α-KNO3 [#62], p-type carriers; HSE06 + SOC (remark: The holes are so heavy that they may hop rather than move in bands, which the calculation assumes); Seebeck coefficient α for a doping density of 1e+18/cm³ at 600 K 823 uV/K; Seebeck coefficient α for a doping density of 1e+19/cm³ at 600 K 625 uV/K; Seebeck coefficient α for a doping density of 1e+20/cm³ at 600 K 427 uV/K; Seebeck coefficient α for a doping density of 1e+21/cm³ at 600 K 228 uV/K
SnGe3S4 [Pm], electrons; HSE06 + SOC; Seebeck coefficient α for a doping density of 1e+18/cm³ at 600 K -606 uV/K; Seebeck coefficient α for a doping density of 1e+19/cm³ at 600 K -409 uV/K; Seebeck coefficient α for a doping density of 1e+20/cm³ at 600 K -218 uV/K; Seebeck coefficient α for a doping density of 1e+21/cm³ at 600 K -80 uV/K
Ca2HfZrN4 [P2/m], holes; r2SCAN + SOC (remark: The undoped crystal's own electrons and holes change the coefficient by 10 μV/K or more up to 10¹⁸ per cm³ at 900 K, and the second set's often at heavier doping and lower temperature too. Those values hang on the gap, and on giving electrons and holes the same relaxation time. r2SCAN usually makes a gap too narrow. HSE06 gives these bands a gap of 1.37 eV); Seebeck coefficient α for a doping density of 1e+18/cm³ at 600 K 563 uV/K; Seebeck coefficient α for a doping density of 1e+19/cm³ at 600 K 368 uV/K; Seebeck coefficient α for a doping density of 1e+20/cm³ at 600 K 188 uV/K; Seebeck coefficient α for a doping density of 1e+21/cm³ at 600 K 79 uV/K
Zn3GeF8 [#8], n-type carriers; HSE06 + SOC; Seebeck coefficient α for a doping density of 1e+18/cm³ at 600 K -678 uV/K; Seebeck coefficient α for a doping density of 1e+19/cm³ at 600 K -480 uV/K; Seebeck coefficient α for a doping density of 1e+20/cm³ at 600 K -286 uV/K; Seebeck coefficient α for a doping density of 1e+21/cm³ at 600 K -105 uV/K
Sc2GaF9 [#164], p-type carriers; r2SCAN + SOC; Seebeck coefficient α for a doping density of 1e+18/cm³ at 600 K 868 uV/K; Seebeck coefficient α for a doping density of 1e+19/cm³ at 600 K 669 uV/K; Seebeck coefficient α for a doping density of 1e+20/cm³ at 600 K 471 uV/K; Seebeck coefficient α for a doping density of 1e+21/cm³ at 600 K 272 uV/K
Ca2Bi2O2Se3 [#12], p-type carriers; HSE06 + SOC; Seebeck coefficient α for a doping density of 1e+18/cm³ at 600 K 490 uV/K; Seebeck coefficient α for a doping density of 1e+19/cm³ at 600 K 297 uV/K; Seebeck coefficient α for a doping density of 1e+20/cm³ at 600 K 148 uV/K; Seebeck coefficient α for a doping density of 1e+21/cm³ at 600 K 53 uV/K
ordered Mg0.5Zn0.5Te0.5Se0.5 [#160], p-type carriers; r2SCAN + SOC; Seebeck coefficient α for a doping density of 1e+18/cm³ at 600 K 525 uV/K; Seebeck coefficient α for a doping density of 1e+19/cm³ at 600 K 329 uV/K; Seebeck coefficient α for a doping density of 1e+20/cm³ at 600 K 149 uV/K; Seebeck coefficient α for a doping density of 1e+21/cm³ at 600 K 51 uV/K
KCuS [#62], p-type carriers; r2SCAN + SOC; Seebeck coefficient α for a doping density of 1e+18/cm³ at 600 K 729 uV/K; Seebeck coefficient α for a doping density of 1e+19/cm³ at 600 K 530 uV/K; Seebeck coefficient α for a doping density of 1e+20/cm³ at 600 K 331 uV/K; Seebeck coefficient α for a doping density of 1e+21/cm³ at 600 K 121 uV/K
γ-SeO2 [Pmc21], electrons; r2SCAN + SOC; Seebeck coefficient α for a doping density of 1e+18/cm³ at 600 K -659 uV/K; Seebeck coefficient α for a doping density of 1e+19/cm³ at 600 K -461 uV/K; Seebeck coefficient α for a doping density of 1e+20/cm³ at 600 K -265 uV/K; Seebeck coefficient α for a doping density of 1e+21/cm³ at 600 K -95 uV/K
RbZnBe3F9 [#188], p-type carriers; HSE06 + SOC (remark: The holes are so heavy that they may hop rather than move in bands, which the calculation assumes); Seebeck coefficient α for a doping density of 1e+18/cm³ at 600 K 838 uV/K; Seebeck coefficient α for a doping density of 1e+19/cm³ at 600 K 640 uV/K; Seebeck coefficient α for a doping density of 1e+20/cm³ at 600 K 441 uV/K; Seebeck coefficient α for a doping density of 1e+21/cm³ at 600 K 240 uV/K
Ba3Ge2N2 [#11], p-type carriers; HSE06 + SOC; Seebeck coefficient α for a doping density of 1e+18/cm³ at 600 K -10 uV/K; Seebeck coefficient α for a doping density of 1e+19/cm³ at 600 K -10 uV/K; Seebeck coefficient α for a doping density of 1e+20/cm³ at 600 K -10 uV/K; Seebeck coefficient α for a doping density of 1e+21/cm³ at 600 K -16 uV/K
Cd2GeAs4 [#62], n-type carriers; HSE06 + SOC; Seebeck coefficient α for a doping density of 1e+18/cm³ at 600 K -466 uV/K; Seebeck coefficient α for a doping density of 1e+19/cm³ at 600 K -281 uV/K; Seebeck coefficient α for a doping density of 1e+20/cm³ at 600 K -151 uV/K; Seebeck coefficient α for a doping density of 1e+21/cm³ at 600 K -35 uV/K